When SnPo [F-43m, No. 216] is calculated with r²SCAN, the average DOS within approximately ±0.2 eV of the Fermi level is 0.275 states/eV per atom and the mean Fermi velocity ⟨v_F⟩ is 4.084 10⁵ m/s. When V2Os [P-3m1, No. 164] is calculated with LDA, the average DOS within approximately ±0.2 eV of the Fermi level is 0.581 states/eV per atom. We ran GGA-PBEsol on Cu4Si [I4/m] and found that its average DOS within approximately ±0.2 eV of the Fermi level is 0.258 states/eV per atom, its polycrystalline shear modulus in the Voigt-Reuss-Hill approximation is 55.45 GPa, its Hill-averaged Young's modulus is 149.9 GPa, its C11 is 234.4 GPa, its C12 is 137.7 GPa and its C13 is 140.7 GPa. When Au3Zn2Al [Cmmm, No. 65] (at 5 GPa) is calculated with r²SCAN+SOC, the average DOS within approximately ±0.2 eV of the Fermi level is 0.201 states/eV per atom. We ran LDA on ScCd2 [P6/mmm, No. 191] (on the lattice of ScZn2) and found that its average DOS within approximately ±0.2 eV of the Fermi level is 0.710 states/eV per atom and its mean Fermi velocity ⟨v_F⟩ is 4.541 10⁵ m/s. We ran GGA-PBEsol on δ′-Ti2N (+2% biaxial strain in the (001) plane, other dimensions held) and found that its average DOS within approximately ±0.2 eV of the Fermi level is 0.446 states/eV per atom, its E_strained − E_unstrained is 15.59 meV per atom and its direction-averaged in-plane stress σ_ip (positive for tension) is 9.581 GPa. We ran GGA-PBEsol on W2Pt [I4/mcm] (on the lattice of W2Co) and found that its average DOS within approximately ±0.2 eV of the Fermi level is 0.598 states/eV per atom. We ran LDA on Ru3Ni [Pmm2, No. 25] and found that its average DOS within approximately ±0.2 eV of the Fermi level is 0.969 states/eV per atom and its mean Fermi velocity ⟨v_F⟩ is 3.670 10⁵ m/s. We ran LDA on Cu3Te [Pm-3m, No. 221] and found that its average DOS within approximately ±0.2 eV of the Fermi level is 0.212 states/eV per atom and its mean Fermi velocity ⟨v_F⟩ is 9.543 10⁵ m/s. We ran LDA on Mn3Si [Pm-3n, No. 223] and found that its average DOS within approximately ±0.2 eV of the Fermi level is 1.538 states/eV per atom, its spin polarisation in the vicinity of the Fermi level is 16.75 % and its largest local magnetic moment (spin contribution) is 0.326 μB. As measured, Mn3Si (DO3, Fm-3m) has an ordered moment of 0.19 μB (for Mn, A,C site). When LaCuTe [P-6m2] (on the lattice of LaPdTe) is calculated with r²SCAN, the average DOS within approximately ±0.2 eV of the Fermi level is 0.234 states/eV per atom, the mean Fermi velocity ⟨v_F⟩ is 3.635 10⁵ m/s, the direction-averaged Drude plasma frequency is 1.789 eV, the intraband plasma energy for polarisation parallel to the basal plane is 1.852 eV, the intraband plasma energy for polarisation parallel to the c axis is 1.656 eV and the direction-averaged ρλ is 68.89 10⁻¹⁶ Ω m². When Ti2Se [P63/mmc] (on the lattice of Zr2Se) is calculated with r²SCAN, the average DOS within approximately ±0.2 eV of the Fermi level is 1.017 states/eV per atom.